{"compound": "orthorhombic ordered LiSn0.5Ge0.5SeS", "space_group": "Fmm2, orthorhombic", "method": "r2SCAN meta-GGA", "formation energy [eV per atom]": -0.82}
{"compound": "Bi2S2Se", "space_group": "R3m", "method": "HSE06+D3(BJ)", "theoretical band gap [eV]": 0.88}
{"compound": "BeCdHgTe3", "space_group": "P3m1", "method": "DFT-LDA", "theoretical smallest direct gap [eV]": 0.535}
{"compound": "rhombohedral Al2AsB4N5", "space_group": "R3, rhombohedral", "method": "PET-OMAD-S (machine-learned potential)", "remark": "without LO-TO splitting", "highest zone-center phonon [cm⁻¹]": 1195}
{"compound": "I3BrCl4", "space_group": "Pm", "method": "rVV10", "formation energy [eV per atom]": -0.45}
{"compound": "YRu2GeSi", "space_group": "I4mm", "method": "HSE06 hybrid DFT", "shear modulus (Hill average) [GPa]": 83.32, "Young's modulus (Hill average) [GPa]": 212.1, "elastic constant C11 [GPa]": 285.5, "elastic constant C12 [GPa]": 111.9, "elastic constant C13 [GPa]": 95.24, "elastic constant C33 [GPa]": 234.5}
{"compound": "trigonal Ba3O2Te", "space_group": "P-3m1, trigonal", "method": "HSE06 hybrid DFT", "formation energy [eV per atom]": -2.23}
{"compound": "monoclinic Cd3PbTe4", "space_group": "Cm, monoclinic", "method": "PET-OMAD-S (machine-learned potential)", "lowest optical phonon at the zone centre (negative if imaginary) [cm⁻¹]": 21.57}
{"compound": "monoclinic Al2O7Si2", "space_group": "C2/m, monoclinic", "method": "r2SCAN meta-GGA", "remark": "without LO-TO splitting", "highest zone-center phonon [cm⁻¹]": 1276}
{"compound": "orthorhombic AlAsBiIn", "space_group": "Pmmn, orthorhombic", "system": "lattice fixed to that of InAlAsSb", "method": "DFT (PBEsol)", "density of states within about 0.2 eV of the Fermi level [states/eV per atom]": 0.367}
{"compound": "tetragonal AuGe2InLa", "space_group": "I-4m2, tetragonal", "method": "HSE06 hybrid DFT", "density of states within about 0.2 eV of the Fermi level [states/eV per atom]": 0.254}
{"compound": "tetragonal Br4LiMn", "space_group": "I-4, tetragonal", "method": "HSE06 hybrid DFT", "theoretical band gap [eV]": 1.87}
{"compound": "trigonal HfMoO8W", "space_group": "P3m1, trigonal", "method": "DFT-LDA", "volume [Å³ per atom]": 15.4}
{"compound": "tetragonal ordered In0.8Al0.2P", "space_group": "I-4m2, tetragonal", "method": "DFT-LDA", "remark": "doubtful: it includes the strain energy of another functional's geometry", "formation energy [eV per atom]": -0.28}
{"compound": "monoclinic AlF2O6ScSe2", "space_group": "Pm, monoclinic", "method": "OFR2", "electron effective mass [electron masses]": 1.66}
{"compound": "In2B6N5P3", "space_group": "P3m1", "method": "HSE06 hybrid DFT", "formation energy [eV per atom]": 0.01}
{"compound": "monoclinic ordered CdSe0.75Te0.25", "space_group": "Cm, monoclinic", "method": "DFT-LDA", "remark": "doubtful: it includes the strain energy of another functional's geometry", "formation energy [eV per atom]": -0.47}
{"compound": "CaRu2Al3", "space_group": "P4/mmm", "method": "HSE06 hybrid DFT", "formation energy [eV per atom]": -0.62}
{"compound": "zinc-blende CdS", "space_group": "F-43m, cubic", "system": "+2% uniaxial deformation along [110]", "method": "r2SCAN meta-GGA", "energy relative to the unstrained cell [meV/atom]": 1.405, "uniaxial stress, positive in tension [GPa]": 0.946}
{"compound": "Be2Sn2P3As", "space_group": "C2", "system": "+1.2% biaxial strain in the (001) plane", "method": "r2SCAN meta-GGA", "energy relative to the unstrained cell [meV/atom]": 2.841, "mean in-plane stress, positive in tension [GPa]": 1.821}
{"compound": "tetragonal AlB3N4", "space_group": "P-4m2, tetragonal", "system": "(001) in-plane biaxial strain of +1.2%", "method": "DFT (PBEsol)", "volume [Å³ per atom]": 7.0}
{"compound": "rhombohedral CoIr3W2", "space_group": "R-3m, rhombohedral", "system": "lattice fixed to that of Nb2CoIr3", "method": "HSE06 hybrid DFT", "density of states within about 0.2 eV of the Fermi level [states/eV per atom]": 0.621, "spin polarisation near the Fermi level [%]": 3.11, "largest spin moment on one atom [μB]": 2.074}
{"compound": "La2LuAlO6", "space_group": "P21/c", "system": "on the lattice of La2LuScO6", "method": "r2SCAN meta-GGA", "mean distance to the nearest neighbour [Å]": 2.118, "mean distance from the Al site to its 6 nearest neighbours [Å]": 2.007}
{"compound": "tetragonal CaGeN", "space_group": "P4/nmm, tetragonal", "system": "+3% uniaxial deformation along [001]", "method": "HSE06 hybrid DFT", "lowest optical phonon at the zone centre (negative if imaginary) [cm⁻¹]": 127.8}
{"compound": "tetragonal MgPd2ScY", "space_group": "I-4m2, tetragonal", "method": "r2SCAN meta-GGA", "density [g/cm³]": 5.858, "mean distance to the nearest neighbour [Å]": 2.774, "lattice constant a [Å]": 4.169, "lattice constant c [Å]": 12.10, "mean distance from the Pd site to its 5 nearest neighbours [Å]": 2.684}
{"compound": "hexagonal InO2SZr4", "space_group": "P-6m2, hexagonal", "method": "HSE06 hybrid DFT", "remark": "doubtful: it includes the strain energy of another functional's geometry", "formation energy [eV per atom]": -1.68}
{"compound": "tetragonal AsTaY", "space_group": "I4/mmm, tetragonal", "method": "optB88-vdW", "volume [Å³ per atom]": 20.5}
{"compound": "ScInS2", "space_group": "R-3m", "system": "-1.5% biaxial strain in the (0001) plane, other dimensions held", "method": "MACE-MPA-0+D3(BJ) (machine-learned potential)", "energy relative to the unstrained cell [meV/atom]": 3.803, "mean in-plane stress, positive in tension [GPa]": -1.977}
{"compound": "monoclinic ordered Cs1.5Rb0.5AuP", "space_group": "Pm, monoclinic", "system": "(001) in-plane biaxial strain of +1.5%", "method": "r2SCAN meta-GGA", "volume [Å³ per atom]": 34.7}
{"compound": "monoclinic InN6Sc2Y3", "space_group": "C2/m, monoclinic", "system": "+2.4% uniaxial deformation along [010]", "method": "TPSSh", "theoretical smallest direct gap [eV]": 1.345}
{"compound": "rhombohedral Al5As4In2Sb3", "space_group": "R3m, rhombohedral", "system": "lattice fixed to that of Ga2Al5As4Sb3", "method": "LC-ωPBE", "theoretical smallest direct gap [eV]": 4.966}
{"compound": "tetragonal AlNb2W", "space_group": "P4/mmm, tetragonal", "method": "HSE06 hybrid DFT", "remark": "without LO-TO splitting", "highest zone-center phonon [cm⁻¹]": 311}